formula & symmetry & case & theory & remark & ¹⁷O A-tensor eigenvalue of smallest magnitude [MHz] & ¹⁷O A-tensor eigenvalue of intermediate magnitude [MHz] & ¹⁷O principal hyperfine coupling constant (largest in magnitude) [MHz] & core contribution to the ¹⁷O Fermi contact term [MHz] \\
\hline
sapphire (alumina) & - & defect pair of a germanium substitutional on aluminum and a carbon substitutional on aluminum, charge -1, spin 1/2, about C3 symmetry, nucleus: O with 3 Al at 1.84 to 1.93 Å and 1 Ge at 1.89 Å, 1.89 Å from the atom with the most spin, mean of 3 alike & DFT-HSE06 & this charge is never the stable one & -64.2 & -64.7 & -116 & 13.1 \\
tetragonal SrTiO3 & I4/mcm & vanadium (V, which isn't a vacancy) on Ti's site, charge 0, spin 1/2, about C1 symmetry, nucleus: O with 1 V at 1.94 Å, 1 Ti at 1.95 Å and 2 Sr at 2.64 to 2.67 Å, 1.94 Å from the atom with the most spin & DFT-HSE06 & some of the distortion may be the host's own & 6.18 & -6.85 & 8.07 & 1.66 \\
hafnium oxide & #29 & defect pair of a silicon substitutional on hafnium and a scandium substitutional on hafnium, charge -2, spin 1/2, about C1 symmetry, nucleus: O with 3 Hf at 2.08 to 2.14 Å, 2.65 Å from the atom with the most spin & DFT-HSE06 & the electron may be partly the host's own & -41.1 & -41.2 & -55.1 & 2.92 \\
rutile titanium dioxide & #136 & ruthenium substitutional on titanium, charge +1, spin 3/2, about D2h symmetry, nucleus: O with 1 Ru at 1.93 Å and 2 Ti at 2.00 to 2.02 Å, 1.93 Å from the atom with the most spin, mean of 4 alike & DFT-HSE06 & - & -4.52 & 6.17 & -12.7 & 6.82 \\
alpha-quartz silica & - & defect pair of a gallium substitutional on silicon and an arsenic substitutional on silicon, charge +1, spin 1/2, about C1 symmetry, nucleus: O with 2 Si at 1.59 to 1.63 Å, 2.55 Å from the atom with the most spin & DFT-HSE06 & HSE06, which gave the structure, may spread the hole too far & 0.41 & 0.70 & -31.8 & 8.68 \\
baddeleyite (zirconia) & - & vanadium substitutional on zirconium, charge 0, spin 1/2, about C1 symmetry, nucleus: O with 1 V at 1.90 Å and 2 Zr at 2.09 to 2.10 Å, 1.9 Å from the atom with the most spin & DFT-HSE06 & - & -5.02 & 7.08 & 9.10 & -0.91 \\
ordered Hf0.5Zr0.5O2 & #7 & defect pair of a vacant oxygen site and a silicon substitutional on hafnium, polar orthorhombic phase, Hf and Zr in alternate (001) planes, charge -1, spin 1/2, on the O site with 2 Hf and 1 Zr at a mean 2.11 Å, about C1 symmetry, nucleus: O with 1 Hf at 2.02 Å and 2 Zr at 2.03 to 2.10 Å, 3.1 Å from the atom with the most spin & DFT-HSE06 & - & -10.5 & -10.5 & -14.3 & 0.65 \\
ZrSiO4 & I41/amd & F on O's site next to La on Zr's site, charge +1, spin 1/2, about C1 symmetry, nucleus: O with 1 Si at 1.66 Å and 2 Zr at 2.21 to 2.30 Å, 2.26 Å from the atom with the most spin & DFT-HSE06 & the defect's images may have set the spin's place & 2.99 & 4.49 & -170 & 49.1 \\
sinoite (disilicon dinitride oxide) & - & defect pair of a boron substitutional on silicon and an aluminum substitutional on silicon, charge -1, spin 1/2, about C1 symmetry, nucleus: O with 2 Si at 1.62 to 1.63 Å, 2.72 Å from the atom with the most spin & DFT-HSE06 & - & 1.58 & 1.75 & -9.02 & 2.71 \\
magnesium oxide & #225 & defect pair of a vacant oxygen site and a sodium substitutional on magnesium, charge 0, spin 1/2, about C4v symmetry, nucleus: O with 5 Mg at 2.02 to 2.11 Å and 1 Na at 2.21 Å, 4.8 Å from the atom with the most spin, mean of 4 alike & DFT-HSE06 & - & -6.89 & -6.90 & -12.5 & 1.27 \\
argutite (germanium dioxide) & - & manganese substitutional on germanium, charge 0, spin 3/2, about D2h symmetry, nucleus: O with 2 Ge at 1.88 Å and 1 Mn at 1.91 Å, 1.91 Å from the atom with the most spin, mean of 2 alike & DFT-HSE06 & - & -1.60 & 2.54 & 7.21 & -0.43 \\
β-gallium oxide & #12 & sulfur substitutional on oxygen, charge +1, spin 1/2, on the O site with 3 Ga at a mean 1.91 Å, about C1 symmetry, nucleus: O with 3 Ga at 1.85 to 1.92 Å, 3.24 Å from the atom with the most spin & DFT-HSE06 & this charge is never the stable one & -5.89 & -6.15 & -20.4 & 3.71 \\
wurtzite zinc oxide & #186 & iridium substitutional on zinc, charge 0, spin 3/2, about C3v symmetry, nucleus: O with 4 Zn at 1.96 to 1.98 Å, 5.02 Å from the atom with the most spin, mean of 6 alike & DFT-HSE06 & - & -0.86 & -0.88 & -1.42 & 0.07 \\
cubic yttrium oxide & - & defect pair of a germanium substitutional on yttrium and a germanium substitutional on yttrium, charge -1, spin 1/2, on the Y site with 6 O at a mean 2.28 Å and the Y site with 6 O at a mean 2.28 Å, about C1 symmetry, nucleus: O with 3 Y at 2.15 to 2.24 Å, 2.86 Å from the atom with the most spin & DFT-HSE06 & this charge is never the stable one & -42.1 & -42.3 & -83.1 & 10.8 \\
rutile SnO2 & P42/mnm & In on Sn's site next to In on Sn's site, charge +1, spin 3/2, about C1 symmetry, nucleus: O with 1 Sn at 2.13 Å and 2 In at 2.22 to 2.29 Å, with the most spin & DFT-HSE06 & a lower, rearranged state exists; a state with opposed spins is lower; the ground state is unsure & 27.0 & 28.1 & -105 & 38.6 \\
zircon-type hafnium silicate & - & defect pair of a fluorine substitutional on oxygen and a boron substitutional on silicon, charge +1, spin 1/2, about Cs symmetry, nucleus: O with 1 Si at 1.63 Å and 2 Hf at 2.09 to 2.34 Å, 2.85 Å from the atom with the most spin, mean of 2 alike & DFT-HSE06 & - & 0.22 & 0.31 & -10.6 & 2.78 \\